Simulation summary

PBE gives tetragonal Ca3Fe4Ge4 [I-42m] an enthalpy of formation of -0.36 eV per atom.
r2SCAN predicts that rhombohedral BiLi2NbO6 [R3] (remark: doubtful: it includes the strain energy of another functional's geometry) has an enthalpy of formation of -1.96 eV per atom.
PET-OMat-S (machine-learned potential) predicts that Li6NCl3 [I4/m] has an enthalpy of formation of -1.32 eV per atom.
PBEsol gives GaB2PAs2 [P3m1] an enthalpy of formation of -0.07 eV per atom.
MACE-MPA-0 (machine-learned potential) predicts that orthorhombic LiNb2O6Sr [Cmmm] has an enthalpy of formation of -2.73 eV per atom.
MACE-MPA-0+D3(BJ) (machine-learned potential) gives monoclinic AlInO3 [Cm] an enthalpy of formation of -2.37 eV per atom.
PBE gives cubic FeMgTm4 [F-43m] an enthalpy of formation of -0.04 eV per atom.
optB88-vdW gives monoclinic MoSi4Zr [P2] (remark: doubtful: it includes the strain energy of another functional's geometry) an enthalpy of formation of -0.31 eV per atom.
vdW-DF-cx predicts that tetragonal ordered Ga0.5Al0.5Sb [P-4m2] (remark: doubtful: it includes the strain energy of another functional's geometry) has an enthalpy of formation of -0.10 eV per atom.
LDA gives HfMoN2 [P-6m2] (remark: doubtful: it includes the strain energy of another functional's geometry) an enthalpy of formation of -1.54 eV per atom.
PBE+U predicts that orthorhombic MgNaO4V [Cmcm] has an enthalpy of formation of -2.59 eV per atom.
r2SCAN gives Sr2HfTiO6 [Amm2] an enthalpy of formation of -3.60 eV per atom.
SCAN gives trigonal Ga2Ge2Te5 [P-3m1] (remark: doubtful: it includes the strain energy of another functional's geometry) an enthalpy of formation of -0.10 eV per atom.
PBEsol gives monoclinic CoNi3Si4 [Pm] an enthalpy of formation of -0.61 eV per atom.
PBE gives trigonal La2O6TiY [P3m1] an enthalpy of formation of -3.15 eV per atom.
BLYP predicts that Zr10Al7 [P-31m] (remark: doubtful: it includes the strain energy of another functional's geometry) has an enthalpy of formation of -0.34 eV per atom.
LDA predicts that monoclinic ReSe4Sn [P2/m] (remark: doubtful) has an enthalpy of formation of -0.18 eV per atom.
PBEsol predicts that trigonal CrN2W [P-3m1] (remark: doubtful) has an enthalpy of formation of -0.55 eV per atom.
MACE-MPA-0 (machine-learned potential) predicts that AgMg [Pm-3m] has an enthalpy of formation of -0.25 eV per atom. Experimentally, AgMg (Pm-3m) has a formation enthalpy of -37 kJ/mol.
r2SCAN gives triclinic Al2Mg2O5 [P-1] (remark: doubtful: it includes the strain energy of another functional's geometry) an enthalpy of formation of -3.10 eV per atom.
RPBE predicts that monoclinic GaIn2N3 [Cm] has an enthalpy of formation of -0.03 eV per atom.
SevenNet-l3i5 (machine-learned potential) gives orthorhombic ordered In0.5Ga0.5S [I222] an enthalpy of formation of -0.45 eV per atom.
SevenNet-0 (machine-learned potential) gives trigonal Mn3Ni2PtSb3 [P3m1] an enthalpy of formation of -0.25 eV per atom.
SCAN gives monoclinic NSeTa [C2/m] (remark: doubtful: it includes the strain energy of another functional's geometry) an enthalpy of formation of -0.80 eV per atom.
WC gives trigonal HfMoN3Ti [P3m1] an enthalpy of formation of -1.59 eV per atom.
SevenNet-l3i5 (machine-learned potential) gives orthorhombic Hf2O6Sn [Immm] an enthalpy of formation of -2.76 eV per atom.
PBEsol predicts that monoclinic InO7ScSi2 [C2] has an enthalpy of formation of -2.74 eV per atom.
PBE predicts that hexagonal Ir4PdSi [P-6m2] has an enthalpy of formation of 0.09 eV per atom.
AM05 gives orthorhombic HfS4Sn [Cmmm] an enthalpy of formation of -0.79 eV per atom.
PBEsol gives trigonal MgSi2 [P-3m1] an enthalpy of formation of 0.05 eV per atom.
PBE gives monoclinic ordered AlP0.25As0.75 [Cc] an enthalpy of formation of -0.52 eV per atom.
PET-OMAD-S (machine-learned potential) predicts that tetragonal Au2CaHfSn4 [P4/mmm] has an enthalpy of formation of -0.41 eV per atom.